Relaxed structures from a DFT study of a Si dangling bond (backed by three Si) near the interface of SiO2 on Si(001)

They can include metastable forms and reference structures, such as a clean host or a free molecule. Learned potentials proposed many of the starting structures, and made any amorphous part.

A reaction's end (H7O86Si166, charge -1), relaxed in r2SCAN:
259
Lattice="12.1738 0 0 0 12.1738 0 -0.3008 0.1299 29.8115" pbc="T T T"
O 0.974 8.342 0.015
O 5.994 6.075 0.118
Si 9.373 11.252 0.126
O 3.824 1.404 0.23
Si 2.467 8.96 0.423
Si 12.027 3.95 0.46
O 10.435 10.101 0.504
Si 2.262 0.965 0.572
Si 7.128 10.569 0.646
Si 5.304 1.932 0.715
Si 4.503 5.557 0.651
Si 7.484 6.612 0.698
Si 11.747 7.659 0.659
Si 9.691 3.326 0.877
O 9.873 0.326 1.003
Si 2.328 11.001 1.692
Si 3.523 7.34 1.835
Si 6.129 0.087 1.939
Si 1.085 2.518 1.917
Si 12.124 5.785 1.919
Si 7.219 8.59 1.947
Si 10.922 9.425 1.94
Si 8.458 4.951 2.033
Si 4.833 3.743 2.089
Si 9.687 1.429 2.206
Si 1.743 6.625 3.236
Si 5.334 8.009 3.248
Si 0.526 10.419 3.178
Si 4.183 11.564 3.154
Si 2.908 3.137 3.304
Si 9.052 9.097 3.347
Si 7.836 0.701 3.432
Si 11.614 1.787 3.43
Si 6.673 4.293 3.406
Si 10.288 5.572 3.368
Si 1.131 8.537 4.536
Si 3.55 1.229 4.56
Si 6.005 6.177 4.647
Si 4.759 9.805 4.635
Si 10.89 3.682 4.67
Si 2.371 4.92 4.713
Si 8.45 10.97 4.675
Si -0.048 12.118 4.723
Si 7.217 2.487 4.788
Si 9.659 7.335 4.762
Si 1.783 0.61 6.016
Si 5.34 1.837 6.017
Si 0.526 4.306 6.038
Si 4.205 5.531 6.035
Si 11.526 7.972 6.019
Si 2.931 9.153 5.971
Si 6.602 10.371 6.016
Si 9.083 3.08 6.069
Si 7.808 6.741 6.065
Si 10.27 11.557 6.053
Si 9.675 1.234 7.395
Si 1.148 2.458 7.365
Si 4.781 3.678 7.379
Si 8.436 4.903 7.411
Si -0.068 6.134 7.388
Si 3.571 7.354 7.379
Si 7.206 8.561 7.415
Si 10.882 9.754 7.421
Si 2.361 10.966 7.379
Si 5.99 12.198 7.38
Si 7.828 0.641 8.733
Si 11.499 1.859 8.743
Si 2.96 3.079 8.739
Si 10.275 5.523 8.749
Si 1.755 6.726 8.747
Si 4.174 11.573 8.748
Si 6.605 4.273 8.756
Si 5.39 7.941 8.771
Si 9.046 9.143 8.775
Si 0.534 10.395 8.759
Si -0.072 0.054 10.119
Si 3.563 1.246 10.093
Si 7.234 2.459 10.115
Si 10.899 3.693 10.108
Si 2.374 4.899 10.113
Si 5.989 6.093 10.134
Si 9.639 7.303 10.138
Si 1.125 8.548 10.095
Si 4.785 9.767 10.12
Si 8.438 10.998 10.102
Si 5.392 1.845 11.449
Si 2.948 9.138 11.447
Si 1.748 0.661 11.486
Si 9.063 3.103 11.469
Si 0.569 4.277 11.475
Si 4.171 5.495 11.522
Si 7.816 6.677 11.512
Si 11.48 7.925 11.461
Si 6.612 10.396 11.464
Si 10.261 11.626 11.459
Si 9.68 1.297 12.826
Si -0.034 6.101 12.816
Si 7.188 8.548 12.793
Si 10.832 9.766 12.773
Si 2.332 10.961 12.775
Si 5.996 12.222 12.832
Si 1.186 2.484 12.897
Si 4.806 3.637 12.853
Si 8.445 4.863 12.924
Si 3.532 7.347 12.858
Si 8.99 9.196 14.126
Si 0.499 10.324 14.097
Si 4.141 11.55 14.139
Si 7.829 0.746 14.166
Si 11.496 1.902 14.218
Si 10.356 5.51 14.194
Si 5.373 7.978 14.172
Si 3.051 3.011 14.293
Si 6.577 4.224 14.285
Si 1.736 6.696 14.257
Si 9.72 7.401 15.445
Si 8.369 11.064 15.445
Si -0.1 12.153 15.426
Si 5.975 6.163 15.499
Si 3.591 1.1 15.637
Si 10.923 3.71 15.648
Si 2.504 4.89 15.61
Si 1.05 8.544 15.568
Si 4.774 9.78 15.561
Si 7.149 2.39 15.754
Si 7.942 6.59 16.66
Si 10.28 11.438 16.73
Si 1.776 0.102 16.815
Si 2.829 9.352 16.83
Si 6.442 10.924 16.79
Si 8.886 3.552 16.895
Si 0.684 4.322 16.938
Si 11.25 8.462 16.898
Si 5.54 1.046 17.009
Si 4.305 5.573 17.028
O 8.29 5.063 17.144
O 10.733 9.958 17.271
O 2.322 10.821 17.337
O 0.403 5.779 17.613
H 4.795 4.351 17.735
H 10.035 0.151 17.9
O 7.843 7.619 17.925
O 1.264 0.765 18.214
O 1.049 3.353 18.205
O 3.064 8.424 18.178
O 6.89 10.158 18.189
O 9.222 3.101 18.438
O 11.345 7.843 18.409
Si 4.14 7.3 18.667
Si 7.027 8.674 18.828
Si 11.708 6.342 18.851
O 10.366 5.466 18.989
O 5.533 8.077 18.978
Si 1.589 2.093 19.057
Si 4.615 1.344 19.212
O 3.201 2.186 19.252
Si 9.665 4.148 19.602
O 4.338 12.019 19.815
O 3.711 6.718 20.147
O 5.63 2.136 20.201
O 0.41 6.32 20.189
O 7.832 8.807 20.22
O 8.399 4.641 20.45
O 0.79 1.977 20.461
O 10.763 3.414 20.494
H 2.138 11.015 20.589
O 6.065 5.722 20.804
O 10.592 0.872 21.147
O 8.008 1.478 21.094
H 2.407 7.95 21.096
O 8.713 11.147 21.111
Si 3.466 11.396 21.061
Si 11.538 2.198 21.19
Si 4.702 6.36 21.404
Si 6.555 2.032 21.525
Si 7.266 4.93 21.54
Si 8.121 9.702 21.538
Si 9.111 0.435 21.655
Si 0.534 6.94 21.673
O 4.205 10.104 21.695
O 1.712 8.04 21.757
O 6.726 3.521 22.134
O 11.316 7.652 22.063
O 3.348 0.363 22.206
O 5.065 7.708 22.205
O 3.999 5.248 22.337
O 6.721 9.833 22.323
O 9.198 9.044 22.524
O 5.864 1.073 22.643
Si 5.236 9.266 22.603
O 11.78 2.663 22.718
O 0.781 5.678 22.652
O 7.768 5.85 22.774
Si 4.338 1.139 23.217
O 3.907 2.69 23.171
O 9.96 4.585 23.198
Si 10.39 8.241 23.235
O 9.027 0.493 23.271
Si 3.873 4.234 23.597
Si 10.989 3.517 23.845
Si 8.945 5.656 23.874
O 9.731 7.044 24.112
Si 1.07 5.305 24.191
O 11.286 9.153 24.233
O 4.986 9.433 24.201
O 2.445 4.49 24.293
O 11.308 0.245 24.46
Si 9.848 0.92 24.591
O 4.245 0.451 24.684
O 10.07 2.516 24.712
O -0.105 4.324 24.735
O 5.037 4.515 24.689
O 1.139 6.665 25.041
O 1.699 11.989 24.966
O 4.806 7.054 25.129
O 8.377 5.111 25.272
Si 5.434 8.506 25.462
O 7.06 8.5 25.616
Si 0.225 12.162 25.615
Si 11.175 9.381 25.846
Si 3.086 12.279 25.769
O 9.079 0.444 25.903
Si 4.936 5.625 25.871
O 9.581 9.427 26.098
O -0.25 10.756 26.304
Si 1.118 7.379 26.494
O 2.256 8.531 26.503
O 0.319 1.318 26.572
O 11.861 8.137 26.64
Si 8.067 9.278 26.636
O 2.909 1.401 26.727
O 3.318 11.006 26.73
Si 7.749 5.089 26.761
O 3.656 5.268 26.764
O 6.273 5.752 26.754
O 7.452 10.769 26.808
H 10.477 3.446 26.949
O 4.814 8.971 26.887
O 7.46 3.571 27.211
Si 8.288 12.102 27.198
Si 3.32 9.482 27.267
Si 1.559 1.932 27.474
H 10.712 3.833 27.54
O 1.762 3.551 27.607
O 1.385 6.219 27.605
O 8.725 5.922 27.749
O 7.301 1.056 27.771
Si 2.468 5.01 27.831
O 8.163 8.5 28.044
Si 7.314 2.533 28.438
O 9.333 11.704 28.363
Si 8.743 7.176 28.811
O 1.298 1.193 28.888
O 3.019 9.389 28.852
H 6.039 10.483 29.214
O 5.908 2.611 29.258
O 3.188 5.161 29.274
O 10.27 7.457 29.332
O 8.583 2.818 29.375

A reaction's end (H7O86Si166, charge -1), relaxed in r2SCAN:
259
Lattice="12.1738 0 0 0 12.1738 0 -0.3008 0.1299 29.8115" pbc="T T T"
O 5.962 6.077 0.111
Si 9.346 11.239 0.11
Si 2.439 8.935 0.417
O 10.412 10.092 0.489
Si 2.503 0.984 0.612
Si 5.308 1.944 0.597
Si 11.718 7.674 0.644
Si 7.102 10.565 0.632
Si 4.477 5.548 0.656
Si 7.45 6.616 0.679
Si 11.921 3.925 0.753
Si 9.595 3.299 0.884
O 9.842 0.316 0.991
Si 2.315 10.978 1.637
Si 3.511 7.336 1.835
Si 6.082 0.101 1.883
Si 1.117 2.418 1.913
Si 7.19 8.589 1.938
Si 10.904 9.434 1.932
H 3.405 1.089 1.98
Si 4.792 3.7 2.048
Si 8.402 4.952 2.027
Si 12.094 5.877 2.003
Si 9.646 1.401 2.205
Si 0.524 10.419 3.145
Si 4.127 11.609 3.096
Si 2.891 3.131 3.311
Si 1.758 6.646 3.275
Si 5.31 8.019 3.252
Si 9.029 9.093 3.331
Si 7.777 0.691 3.406
Si 11.581 1.787 3.42
Si 6.615 4.271 3.388
Si 10.231 5.55 3.389
Si 1.119 8.561 4.543
Si 3.529 1.224 4.573
Si 5.975 6.174 4.629
Si 4.741 9.841 4.609
Si 10.866 3.668 4.686
Si 2.359 4.912 4.722
Si 8.422 10.969 4.659
Si 12.12 12.115 4.705
Si 7.183 2.477 4.779
Si 9.638 7.342 4.76
Si 1.766 0.611 6.022
Si 5.314 1.832 6.026
Si 0.509 4.306 6.041
Si 4.189 5.533 6.04
Si 11.513 7.972 6.014
Si 2.933 9.164 5.963
Si 6.579 10.365 6.006
Si 10.252 11.561 6.028
Si 9.047 3.069 6.068
Si 7.782 6.732 6.052
Si 9.655 1.226 7.389
Si 1.125 2.456 7.367
Si 4.766 3.68 7.381
Si 8.414 4.9 7.406
Si 12.086 6.134 7.387
Si 3.554 7.36 7.375
Si 7.192 8.56 7.404
Si 10.862 9.759 7.409
Si 2.342 10.963 7.378
Si 5.976 12.191 7.377
Si 7.811 0.635 8.731
Si 11.476 1.858 8.74
Si 2.942 3.079 8.736
Si 10.255 5.521 8.744
Si 1.74 6.726 8.743
Si 4.158 11.573 8.743
Si 6.587 4.274 8.758
Si 5.375 7.941 8.765
Si 9.03 9.142 8.767
Si 0.515 10.391 8.752
Si -0.091 0.052 10.113
Si 3.548 1.246 10.088
Si 7.22 2.457 10.111
Si 10.88 3.692 10.104
Si 2.357 4.899 10.109
Si 5.973 6.095 10.131
Si 9.623 7.304 10.133
Si 1.106 8.547 10.09
Si 4.77 9.767 10.116
Si 8.421 10.994 10.099
Si 5.377 1.845 11.444
Si 2.932 9.137 11.441
Si 1.731 0.659 11.479
Si 9.047 3.102 11.466
Si 0.552 4.276 11.47
Si 4.155 5.495 11.518
Si 7.8 6.679 11.508
Si 11.464 7.923 11.458
Si 6.595 10.395 11.462
Si 10.244 11.623 11.455
Si 9.666 1.296 12.821
Si 4.794 3.637 12.849
Si -0.048 6.1 12.811
Si 7.173 8.548 12.79
Si 10.818 9.765 12.769
Si 2.318 10.96 12.769
Si 5.981 12.223 12.829
Si 1.172 2.482 12.891
Si 8.431 4.864 12.92
Si 3.517 7.347 12.855
Si 8.976 9.195 14.123
Si 0.485 10.324 14.093
Si 4.126 11.551 14.135
Si 7.815 0.747 14.162
Si 11.483 1.9 14.213
Si 10.343 5.51 14.19
Si 5.359 7.977 14.17
Si 3.037 3.009 14.287
Si 6.565 4.224 14.282
Si 1.722 6.695 14.253
Si 9.706 7.4 15.442
Si 8.355 11.065 15.439
Si -0.112 12.153 15.424
Si 5.965 6.163 15.497
Si 3.578 1.1 15.634
Si 10.914 3.71 15.641
Si 2.493 4.889 15.604
Si 1.038 8.545 15.564
Si 4.76 9.781 15.557
Si 7.14 2.391 15.752
Si 7.932 6.589 16.662
Si 10.266 11.438 16.725
Si 1.763 0.104 16.815
Si 2.816 9.353 16.827
Si 6.429 10.926 16.783
Si 8.881 3.552 16.891
Si 0.675 4.32 16.933
Si 11.237 8.462 16.892
Si 5.528 1.048 17.006
Si 4.293 5.572 17.023
O 8.283 5.062 17.146
O 10.718 9.958 17.265
O 2.309 10.821 17.335
O 0.392 5.779 17.603
H 4.783 4.35 17.731
H 10.02 0.15 17.895
O 7.835 7.619 17.927
O 1.255 0.767 18.215
O 1.04 3.355 18.204
O 3.053 8.423 18.174
O 6.88 10.16 18.181
O 9.232 3.097 18.429
O 11.336 7.844 18.404
Si 4.131 7.3 18.66
Si 11.704 6.344 18.846
Si 7.017 8.677 18.824
O 10.365 5.468 18.994
O 5.523 8.08 18.971
Si 1.581 2.095 19.058
Si 4.608 1.346 19.212
O 3.193 2.188 19.252
Si 9.664 4.145 19.597
O 4.332 12.018 19.809
O 3.704 6.716 20.139
O 5.623 2.135 20.203
O 0.417 6.328 20.176
O 7.819 8.819 20.217
O 8.386 4.63 20.43
O 0.785 1.983 20.463
O 10.758 3.417 20.5
H 2.14 10.999 20.587
O 6.057 5.722 20.787
O 10.587 0.872 21.136
O 8.004 1.493 21.104
H 2.426 7.934 21.086
O 8.69 11.162 21.118
Si 3.467 11.387 21.057
Si 11.531 2.199 21.193
Si 4.695 6.353 21.395
Si 6.546 2.039 21.53
Si 7.259 4.932 21.522
Si 8.116 9.709 21.538
Si 9.107 0.446 21.659
Si 0.545 6.943 21.662
O 4.218 10.099 21.685
O 1.74 8.024 21.756
O 11.339 7.679 22.046
O 6.714 3.532 22.132
O 3.346 0.351 22.204
O 5.06 7.697 22.201
O 3.997 5.236 22.324
O 6.725 9.814 22.342
O 9.214 9.058 22.504
O 5.857 1.08 22.649
O 0.767 5.674 22.639
Si 5.234 9.254 22.603
O 11.765 2.653 22.726
O 7.777 5.864 22.741
Si 4.327 1.132 23.22
O 3.885 2.681 23.169
O 9.959 4.581 23.184
Si 10.406 8.259 23.217
O 9.046 0.514 23.274
Si 3.864 4.227 23.587
Si 8.954 5.671 23.84
Si 10.982 3.519 23.85
O 9.749 7.051 24.08
Si 1.063 5.31 24.179
O 11.291 9.166 24.228
O 4.969 9.416 24.199
O 2.441 4.499 24.285
O 11.309 0.266 24.505
Si 9.849 0.939 24.607
O 4.234 0.441 24.684
O 10.067 2.535 24.741
O -0.112 4.333 24.735
O 5.033 4.501 24.678
O 1.131 6.675 25.019
O 1.687 11.986 24.99
O 4.806 7.035 25.132
O 8.377 5.148 25.241
Si 5.422 8.493 25.461
O 7.05 8.488 25.608
Si 0.223 12.165 25.661
Si 11.169 9.379 25.844
Si 3.081 12.277 25.781
O 9.05 0.451 25.897
Si 4.936 5.603 25.867
O 9.571 9.42 26.084
O -0.262 10.747 26.323
Si 1.109 7.374 26.478
O 2.246 8.526 26.493
O 0.329 1.293 26.647
O 11.848 8.126 26.631
Si 8.058 9.269 26.622
O 2.914 1.401 26.729
Si 7.759 5.083 26.727
O 3.316 10.997 26.737
O 3.662 5.243 26.765
O 6.272 5.715 26.754
O 7.439 10.759 26.798
O 4.803 8.955 26.885
O 7.528 3.545 27.136
Si 8.271 12.092 27.189
Si 3.31 9.471 27.267
Si 1.589 1.904 27.542
O 1.749 3.543 27.631
O 1.373 6.199 27.576
O 8.728 5.902 27.737
O 7.29 1.048 27.777
Si 2.465 4.997 27.821
O 8.158 8.487 28.029
O 9.319 11.693 28.35
Si 7.371 2.545 28.391
Si 8.722 7.16 28.796
O 3.002 9.352 28.848
O 1.336 1.214 28.971
H -0.176 4.316 29.152
H 6.026 10.458 29.195
O 6.029 2.721 29.274
O 8.684 2.826 29.283
O 3.15 5.181 29.277
O 10.249 7.425 29.331
O 3.643 1.596 29.635
O 0.653 8.424 29.8

A reaction's end (H7O86Si166, charge -1), relaxed in r2SCAN:
259
Lattice="12.1738 0 0 0 12.1738 0 -0.3008 0.1299 29.8115" pbc="T T T"
O 0.978 8.312 0.011
O 6.041 6.096 0.129
Si 9.361 11.239 0.141
H 2.143 3.541 0.204
O 3.838 1.266 0.268
H 2.861 3.378 0.343
Si 2.467 8.938 0.413
Si 11.961 3.867 0.499
O 10.411 10.068 0.498
Si 2.243 0.926 0.588
Si 4.534 5.604 0.608
Si 11.748 7.631 0.647
Si 5.29 1.886 0.728
Si 7.523 6.622 0.72
Si 7.117 10.558 0.659
Si 9.637 3.289 0.9
O 9.876 0.289 1.043
Si 2.302 10.965 1.693
Si 3.523 7.333 1.839
Si 12.108 5.747 1.906
Si 10.909 9.394 1.934
Si 6.118 0.062 1.966
Si 1.024 2.44 1.977
Si 4.782 3.741 2.041
Si 7.217 8.587 1.968
Si 8.44 4.933 2.052
Si 9.651 1.399 2.235
Si 1.73 6.598 3.225
Si 0.504 10.39 3.18
Si 4.159 11.544 3.158
Si 2.876 3.112 3.309
Si 5.326 7.999 3.258
Si 6.624 4.276 3.387
Si 10.28 5.545 3.373
Si 9.05 9.082 3.361
Si 7.811 0.67 3.46
Si 11.558 1.752 3.482
Si 1.113 8.509 4.533
Si 3.534 1.212 4.566
Si 5.981 6.157 4.648
Si 4.74 9.791 4.643
Si 10.866 3.667 4.694
Si 2.352 4.9 4.715
Si 8.439 10.946 4.697
Si 12.102 12.079 4.744
Si 7.186 2.477 4.785
Si 9.646 7.311 4.767
Si 1.764 0.593 6.02
Si 5.32 1.821 6.024
Si 0.509 4.292 6.048
Si 4.183 5.516 6.039
Si 11.511 7.952 6.025
Si 2.911 9.134 5.973
Si 6.583 10.353 6.026
Si 9.05 3.071 6.076
Si 7.789 6.721 6.065
Si 10.251 11.532 6.078
Si 9.653 1.224 7.4
Si 1.13 2.442 7.37
Si 4.761 3.665 7.384
Si 8.413 4.891 7.422
Si 12.089 6.119 7.397
Si 3.552 7.339 7.384
Si 7.187 8.541 7.419
Si 10.866 9.729 7.436
Si 2.343 10.95 7.382
Si 5.974 12.185 7.387
Si 7.81 0.629 8.741
Si 11.479 1.85 8.746
Si 2.941 3.067 8.743
Si 6.582 4.262 8.764
Si 10.256 5.511 8.755
Si 1.738 6.715 8.755
Si 5.37 7.926 8.777
Si 9.025 9.125 8.784
Si 0.518 10.381 8.766
Si 4.156 11.56 8.751
Si -0.091 0.045 10.121
Si 3.545 1.235 10.096
Si 7.216 2.449 10.12
Si 10.882 3.683 10.113
Si 2.357 4.888 10.118
Si 5.969 6.081 10.141
Si 9.62 7.29 10.148
Si 1.109 8.537 10.102
Si 4.768 9.756 10.124
Si 8.421 10.986 10.106
Si 1.729 0.654 11.488
Si 5.374 1.837 11.452
Si 9.046 3.095 11.472
Si 0.551 4.27 11.479
Si 4.152 5.486 11.529
Si 7.797 6.667 11.519
Si 11.463 7.918 11.467
Si 2.932 9.13 11.453
Si 6.594 10.388 11.468
Si 10.243 11.618 11.462
Si 9.664 1.291 12.828
Si -0.049 6.094 12.82
Si 7.17 8.541 12.795
Si 10.816 9.761 12.777
Si 2.315 10.956 12.777
Si 5.978 12.217 12.835
Si 1.169 2.478 12.9
Si 4.79 3.629 12.857
Si 8.43 4.854 12.928
Si 3.515 7.34 12.864
Si 8.972 9.191 14.126
Si 0.482 10.323 14.101
Si 4.123 11.549 14.141
Si 7.812 0.744 14.167
Si 11.479 1.899 14.222
Si 10.34 5.503 14.197
Si 5.356 7.974 14.177
Si 3.034 3.007 14.296
Si 6.562 4.218 14.289
Si 1.72 6.693 14.262
Si 9.704 7.396 15.443
Si 8.351 11.062 15.442
Si -0.116 12.153 15.432
Si 5.963 6.159 15.499
Si 3.574 1.098 15.64
Si 2.491 4.888 15.613
Si 1.034 8.544 15.57
Si 4.757 9.78 15.562
Si 10.909 3.707 15.654
Si 7.137 2.388 15.759
Si 7.929 6.586 16.661
Si 10.259 11.438 16.73
Si 1.758 0.108 16.823
Si 2.812 9.358 16.83
Si 6.426 10.927 16.786
Si 8.874 3.549 16.904
Si 0.672 4.323 16.941
Si 11.23 8.463 16.894
Si 5.524 1.046 17.008
Si 4.292 5.575 17.028
O 8.275 5.06 17.15
O 10.711 9.958 17.268
O 2.302 10.824 17.342
O 0.391 5.785 17.607
H 4.78 4.357 17.743
H 10.011 0.15 17.899
O 7.833 7.623 17.919
O 1.253 0.773 18.223
O 1.036 3.361 18.216
O 3.052 8.431 18.177
O 6.88 10.165 18.185
O 9.213 3.101 18.448
O 11.324 7.846 18.405
Si 4.131 7.309 18.658
Si 11.695 6.347 18.845
Si 7.02 8.68 18.822
O 10.359 5.465 18.986
O 5.525 8.085 18.972
Si 1.58 2.102 19.067
Si 4.604 1.348 19.212
O 3.193 2.195 19.256
Si 9.66 4.151 19.609
O 4.321 12.024 19.813
O 3.704 6.726 20.136
O 5.627 2.133 20.197
O 0.399 6.337 20.18
O 7.834 8.82 20.207
O 0.789 1.992 20.477
O 10.761 3.424 20.505
O 8.398 4.65 20.457
H 2.112 11.037 20.584
O 6.064 5.731 20.801
O 8.006 1.48 21.096
H 2.392 7.958 21.105
O 8.727 11.153 21.131
Si 3.446 11.397 21.055
O 10.594 0.882 21.156
Si 11.535 2.211 21.206
Si 4.695 6.367 21.389
Si 6.552 2.033 21.522
Si 7.26 4.936 21.543
Si 8.111 9.711 21.531
Si 9.115 0.446 21.668
Si 0.514 6.946 21.669
O 4.174 10.091 21.671
O 1.7 8.036 21.77
O 6.718 3.524 22.128
O 11.299 7.662 22.061
O 3.345 0.349 22.216
O 5.058 7.713 22.195
O 3.977 5.248 22.3
O 6.698 9.856 22.287
O 9.162 9.029 22.529
O 5.863 1.072 22.639
O 0.746 5.669 22.633
Si 5.221 9.275 22.582
O 11.766 2.671 22.738
O 7.759 5.852 22.782
O 3.898 2.686 23.144
Si 4.336 1.138 23.214
O 9.948 4.584 23.212
Si 10.371 8.247 23.234
O 9.033 0.527 23.284
Si 3.861 4.233 23.558
Si 10.982 3.528 23.87
Si 8.936 5.659 23.882
O 9.727 7.046 24.12
O 2.43 4.483 24.25
Si 1.062 5.313 24.17
O 11.261 9.183 24.216
O 4.988 9.462 24.18
O 11.318 0.279 24.469
Si 9.852 0.941 24.61
O 5.047 4.526 24.625
O 4.252 0.469 24.691
O -0.111 4.347 24.749
O 10.073 2.535 24.759
O 1.147 6.691 24.993
O 1.71 12.011 24.981
O 4.848 7.074 25.059
O 8.367 5.111 25.28
Si 5.444 8.527 25.433
O 7.069 8.521 25.598
Si 0.234 12.194 25.624
Si 3.099 0.12 25.781
Si 4.944 5.643 25.797
Si 11.169 9.412 25.831
O 9.086 0.432 25.912
O 9.581 9.454 26.104
O -0.25 10.782 26.299
Si 1.114 7.405 26.446
O 2.254 8.556 26.469
O 0.337 1.352 26.579
O 3.618 5.308 26.622
O 11.859 8.16 26.604
Si 8.068 9.282 26.635
O 2.928 1.414 26.743
O 6.249 5.747 26.731
O 3.333 11.017 26.737
Si 7.724 5.085 26.763
O 7.447 10.767 26.826
O 4.811 8.962 26.861
O 7.433 3.572 27.225
Si 8.283 12.101 27.204
Si 3.322 9.484 27.253
Si 1.581 1.97 27.477
O 1.808 3.593 27.585
O 1.363 6.239 27.551
O 7.278 1.051 27.751
Si 2.495 5.074 27.752
O 8.704 5.903 27.758
O 8.164 8.483 28.031
Si 7.281 2.517 28.439
O 9.318 11.72 28.384
Si 8.754 7.169 28.807
O 3.014 9.37 28.837
O 1.308 1.248 28.899
O 3.303 5.374 29.12
H 6.024 10.467 29.231
O 5.872 2.573 29.255
O 10.29 7.442 29.3
O 8.545 2.784 29.387
